r2SCAN run on tetragonal BClN2Zr (space group I-4m2), carbon-for-nitrogen substitution, 1-in-10 replacement finished: net spin magnetization integrated over the cell = 0.999 μ_B, maximum atom-resolved spin moment = 0.344 μ_B
GAM run on orthorhombic Bi2CsCuS4 (space group Cmcm), chlorine-for-sulfur substitution (next to 2 Cu), 12.5% Cl doping (remark: doubtful) finished: net spin magnetization integrated over the cell = 0.390 μ_B, maximum atom-resolved spin moment = 0.078 μ_B
optB88-vdW run on tetragonal Mg2SiTe4 (space group I-42m), bismuth-for-silicon substitution, 1-in-8 replacement finished: net spin magnetization integrated over the cell = 0.996 μ_B, maximum atom-resolved spin moment = 0.173 μ_B
PBEsol run on B8 MgTe, tantalum-for-magnesium substitution, 1-in-36 replacement (remark: doubtful: the moment doesn't fit the electron count, so bands are partly filled on this k-mesh) finished: net spin magnetization integrated over the cell = 2.5 μ_B, maximum atom-resolved spin moment = 1.522 μ_B
OFR2 run on monoclinic CdO3SnZn (space group P2_1/m), copper-for-zinc substitution, 1-in-4 replacement finished: net spin magnetization integrated over the cell = 1 μ_B, maximum atom-resolved spin moment = 0.560 μ_B
LDA run on Zn4Se3Te (space group Pmm2), Bi substituting for Te, 1 in 4 (remark: doubtful) finished: net spin magnetization integrated over the cell = 0.232 μ_B, maximum atom-resolved spin moment = 0.033 μ_B
r2SCAN+D3(BJ) run on orthorhombic ClCsF2 (space group Pnnm), neutral fluorine vacancy, supercell size: 32 atoms finished: net spin magnetization integrated over the cell = 1 μ_B, maximum atom-resolved spin moment = 0.458 μ_B
r2SCAN run on monoclinic As2CsNaPt (space group C2/c), neutral arsenic vacancy, supercell size: 30 atoms finished: net spin magnetization integrated over the cell = 1 μ_B, maximum atom-resolved spin moment = 0.148 μ_B
rVV10 run on monoclinic Br2I2Zr (space group C2/c), neutral bromine self-interstitial, supercell size: 30 atoms finished: net spin magnetization integrated over the cell = 1 μ_B, maximum atom-resolved spin moment = 0.309 μ_B
r2SCAN+D4 run on orthorhombic MgO4SiZn (space group Pmc2_1), copper-for-magnesium substitution, 1-in-4 replacement finished: net spin magnetization integrated over the cell = 1 μ_B, maximum atom-resolved spin moment = 0.663 μ_B
GAM run on monoclinic Si2Sn (space group P2/m), nitrogen-for-silicon substitution (site 2 of 4), 1-in-16 replacement (remark: doubtful: the moment doesn't fit the electron count, so bands are partly filled on this k-mesh) finished: net spin magnetization integrated over the cell = 0.723 μ_B, maximum atom-resolved spin moment = 0.160 μ_B
r2SCAN run on rock-salt HNa, neutral hydrogen vacancy, supercell size: 54 atoms finished: net spin magnetization integrated over the cell = 1 μ_B, maximum atom-resolved spin moment = 0.015 μ_B
TASK run on YSiTe3 (space group P-31m), Sb substituting for Te, 1 in 18 finished: net spin magnetization integrated over the cell = 0.998 μ_B, maximum atom-resolved spin moment = 0.318 μ_B
MS-B86bl run on monoclinic BrNaO2S (space group P2_1/m), neutral sulfur-on-bromine antisite, supercell size: 30 atoms finished: net spin magnetization integrated over the cell = 0.999 μ_B, maximum atom-resolved spin moment = 0.176 μ_B
r2SCAN run on orthorhombic GaInMgO4 (space group Imma), zinc-for-indium substitution, 1-in-4 replacement finished: net spin magnetization integrated over the cell = 0.999 μ_B, maximum atom-resolved spin moment = 0.173 μ_B
r2SCAN run on ScInAl2N4 (space group P3m1), neutral In vacancy, 32-atom cell finished: net spin magnetization integrated over the cell = 3.001 μ_B
PBEsol run on monoclinic BiClO2Sr (space group P2_1/m), neutral chlorine vacancy, supercell size: 30 atoms finished: net spin magnetization integrated over the cell = 1 μ_B, maximum atom-resolved spin moment = 0.031 μ_B
r2SCAN+rVV10 run on monoclinic MoO4Sr (space group P2_1/c), vanadium-for-molybdenum substitution, 1-in-4 replacement finished: net spin magnetization integrated over the cell = 1 μ_B, maximum atom-resolved spin moment = 0.649 μ_B
HSE06 run on Ag2CoSn3Se8 (space group R-3m), neutral Se vacancy (next to 1 Ag and 3 Sn), 28-atom cell finished: net spin magnetization integrated over the cell = 1.808 μ_B, maximum atom-resolved spin moment = 1.203 μ_B
r2SCAN+rVV10 run on orthorhombic AlO3Y (space group Pnma), iron-for-aluminum substitution, 1-in-8 replacement finished: net spin magnetization integrated over the cell = 5 μ_B, maximum atom-resolved spin moment = 4.027 μ_B
PBEsol run on monoclinic Mg3S4Se2Zn3 (space group Cm), arsenic-for-selenium substitution (next to 2 Mg and 2 Zn), 1-in-6 replacement finished: net spin magnetization integrated over the cell = 1 μ_B, maximum atom-resolved spin moment = 0.336 μ_B
PBEsol run on orthorhombic BaGa4O8Sr (space group Imm2), neutral gallium vacancy, supercell size: 28 atoms finished: net spin magnetization integrated over the cell = 3 μ_B, maximum atom-resolved spin moment = 0.603 μ_B
HSEsol run on cubic Mg2O4V (space group Fd-3m), aluminum-for-magnesium substitution, 1-in-8 replacement finished: net spin magnetization integrated over the cell = 5 μ_B, maximum atom-resolved spin moment = 1.209 μ_B
rVV10 run on tetragonal GeNi5S2 (space group I4/mmm), bromine-for-sulfur substitution, 1-in-8 replacement (remark: doubtful) finished: net spin magnetization integrated over the cell = 0.181 μ_B